We ran r2SCAN on an O atom (bonded to 1 In, 1 Ga and 1 Zn; 3.19 Å from the defect) at an O vacancy (charge +2; the missing O was bonded to 1 In and 2 Ga; nearest metals Ga at 1.9 Å, Ga at 2.2 Å, In at 2.7 Å, Ga at 3.2 Å and Zn at 3.5 Å) in low-density a-InGaZnO4 model with ρ = 5.24 g·cm⁻³ (remark: such values missed their lab check; a learned potential made the glass) and found that its NQCC C_Q for ¹⁷O is 3.94 MHz and its quadrupole asymmetry parameter η is 0.64.